## diamond (carbon), cobalt substitutional (Co_C), charge +1, no free-carrier scattering, 1e20 defects/cm³
PBEsol (partly with r2SCAN force constants) + T-matrix and Boltzmann transport results
remark: the same calculation in r2SCAN missed its lab check on dopants that give free carriers; from a small supercell, whose images affect the defect strongly
mean phonon-defect scattering rate at 4 THz (mass perturbation only): 0.89 ns⁻¹
mean phonon-defect scattering rate at 6 THz (mass perturbation only): 6.9 ns⁻¹
mean phonon-defect scattering rate at 8 THz (mass perturbation only): 49 ns⁻¹
mean phonon-defect scattering rate at 12 THz (mass perturbation only): 310 ns⁻¹
mean phonon-defect scattering rate at 16 THz (mass perturbation only): 80 ns⁻¹
mean phonon-defect scattering rate at 24 THz (mass perturbation only): 77 ns⁻¹

## B4 zinc monoxide, substitutional aluminum on the zinc site (Al_Zn), charge +1, no free-carrier scattering, 1e20 defects/cm³
r2SCAN + T-matrix and Boltzmann transport results
remark: this method missed its lab check on dopants that give free carriers; the defect's scattering is probably a little low
average phonon-defect relaxation rate 1/τ at 1.5 THz, force-constant change only: 1.0 ns⁻¹
average phonon-defect relaxation rate 1/τ at 2 THz, force-constant change only: 2.7 ns⁻¹
average phonon-defect relaxation rate 1/τ at 3 THz, force-constant change only: 17 ns⁻¹
average phonon-defect relaxation rate 1/τ at 4 THz, force-constant change only: 30 ns⁻¹

## zirconium disilicide in Cmcm, (111) slab, outer planes as cut: Si/Si2/Si/Zr at depths of 0.0/0.8/1.6/1.7 Å, axes: 3.7 × 14.8 × 3.7 Å
rev-vdW-DF2 results
remark: not checked against measurements
workfunction: 4.9 eV
lab value: ZrSi2 (Cmcm): work function = 3.95 eV

## the reaction CHNH2* → CHNH* + H* on Ni/Si-terminated NiSi(111)
harmonic transition-state theory on optB88-vdW//rev-vdW-DF2 results
remark: the same calculation in rev-vdW-DF2 missed its lab check on barriers
log10 k_fwd (s⁻¹) at 200 °C: 4.2
log10 k_fwd (s⁻¹) at 300 °C: 5.8
log10 k_fwd (s⁻¹) at 400 °C: 6.9
log10 k_b (s⁻¹ per site, unit coverages) at 300 °C: 1.3

## SiH/ScSi(010) adlayer (Sc/Si-terminated substrate, cell axes c < a < b), 1.16 nm² cell
rev-vdW-DF2 results
remark: lies above a mixture of thinner and denser layers in rev-vdW-DF2
eΦ at an adsorbate coverage of 5.2 per nm²: 4.44 eV
average Bader charge per adsorbate at a coverage of 5.2 nm⁻²: -0.52 e

## In-Ga-O in the amorphous phase (In:Ga at. ratio 3:1), O atom (neighbours In at 1.99 Å (which has 4 O), In at 2.05 Å (5 O), In at 2.13 Å (6 O); 2.01 Å from the defect) at an O vacancy (charge +2; the missing O was bonded to 3 In; nearest metals In at 2.2 Å, In at 2.3 Å, In at 2.3 Å, In at 3.6 Å and In at 3.6 Å), 1 eV broadening, energy scale calibrated to ZnO's measured peak
r2SCAN with half a core hole results
remark: not checked against measurements; a learned potential made the glass
O K-edge absorption intensity at the top of peak 1 of 3 (as a cross section): 1.15 Mb
O K-edge XAS intensity at the top of peak 2 of 3 (as a cross section): 0.68 Mb
σ_peak (O K-edge XAS, peak 3 of 3): 0.57 Mb

## amorphous In-Ga-Zn oxide (In:Ga:Zn = 1:3:2), H atom (neighbours Zn at 1.85 Å (which has 4 O); nearest O at 2.33 and 2.50 Å) with the most spin in its sphere at interstitial H (charge 0; as H on metal; nearest metals Zn at 1.9 Å, Zn at 2.5 Å, Ga at 2.5 Å, Zn at 2.7 Å and Ga at 3.0 Å)
HSE06 on r2SCAN geometries results
remark: a learned potential made the glass; the structure isn't a minimum in HSE06; this form is never the stable one in HSE06
isotropic part of the ¹H hyperfine tensor: 1135 MHz
weakest principal hyperfine coupling to the hydrogen-1 nucleus: 1132 MHz
¹H hyperfine coupling tensor principal component (intermediate in magnitude): 1135 MHz
largest-magnitude principal value of the ¹H hyperfine tensor: 1139 MHz

## a 5-layer stack of WS2 in AbA BcB AbA BaB AbA stacking, sites lettered from the bottom, anions in capitals
r2SCAN+rVV10 results
interlayer distance between the facing atomic planes of layers 1 and 2 from the bottom: 3.127 Å
interlayer distance between the facing atomic planes of layers 2 and 3 from the bottom: 3.118 Å
interlayer distance between the facing atomic planes of layers 3 and 4 from the bottom: 3.126 Å
interlayer distance between the facing atomic planes of layers 4 and 5 from the bottom: 3.135 Å